DFT results

rhombohedral MgCsH3 [No. 166], carriers: holes
functional: a model fitted to full electron-phonon transport (PBEsol, on bands fitted to HSE06's)
maximum p-type power factor (direction-averaged, from a model fitted to full matrix elements): 14 μW/(cm K²)

monoclinic TiUNa2O6 [No. 14]
functional: r²SCAN
ρ_calc: 5.83 g/cm3
cohesive energy: 5.89 eV/atom

NaBa2CuO4 [I4/mmm]
functional: an independent-particle absorption spectrum (r²SCAN+rVV10, shifted to HSE06's gap)
Δn at 589 nm: 0.315
index of refraction at 589 nm: 2.13
calculated absorption onset relative to the band gap: 0.54 eV

rhombohedral InLaTe2 [No. 166]
functional: r²SCAN
ΔHf: -1.25 eV/atom

NiAuCrS3 [P3m1]
functional: r²SCAN
V/N: 17.4 Å³/atom

orthorhombic SnPtSr [No. 62]
functional: r²SCAN
net magnetic moment μ: 0.00 Bohr magnetons per atom

cubic Y2C [No. 227]
functional: r²SCAN+rVV10, from the optical spectrum
free-carrier plasma frequency ωp: 2.15 eV

BiPtI [P3m1]
functional: r²SCAN+D4
ΔHf: -0.24 eV/atom